Simulation summary

| Crystal | Symmetry | System | Method | Remark | Smallest-magnitude principal value of the ¹⁷⁷Hf hyperfine tensor [MHz] | Intermediate-magnitude principal value of the ¹⁷⁷Hf hyperfine tensor [MHz] | ¹⁷⁷Hf HFC principal value A<sub>ii</sub> (greatest in magnitude) [MHz] |
|---|---|---|---|---|---|---|---|
| m-hafnium oxide | - | Sc on the Hf site neighboring Ta on the Hf site, charge +1, spin 1/2, about C1 symmetry, nucleus: Hf with 7 O at 2.04 to 2.21 Å, 2.14 Å from the atom with the most spin | hybrid DFT (HSE06) | the isotropic part lacks core polarization | -17.6 | -18.6 | -20.5 |
| HfZrO4 | Pc | N on O's site next to Sr on Hf's site, polar orthorhombic phase, Hf and Zr in alternate (001) planes, charge 0, spin 1/2, on the O site with 2 Hf and 1 Zr at a mean 2.11 Å, about C1 symmetry, nucleus: Hf with 7 O at 1.99 to 2.64 Å and 1 N at 2.17 Å, 2.17 Å from the atom with the most spin | hybrid DFT (HSE06) | the isotropic part lacks core polarization | -13.4 | -15.5 | -16.7 |
| monoclinic zirconia | - | Al on the Zr site neighboring Hf on the Zr site, charge 0, spin 1/2, about C1 symmetry, nucleus: Hf with 7 O at 2.04 to 2.27 Å, part of the defect, 5.68 Å from the atom with the most spin | hybrid DFT (HSE06) | a lower, rearranged state exists; the isotropic part lacks core polarization | -0.01 | -0.04 | -0.06 |
| β-silicon nitride | P6<sub>3</sub>/m, no. 176 | Hf on the Si site neighboring a N vacancy, charge -2, spin 1/2, on the N site with 3 Si at a mean 1.74 Å, about Cs symmetry, nucleus: Hf with 3 N at 2.06 to 2.07 Å, part of the defect and with the most spin | hybrid DFT (HSE06) | hardly checked against measurements for such a metal; the orbital term is left out, and may be large; the isotropic part lacks core polarization | -15.0 | 23.0 | -35.2 |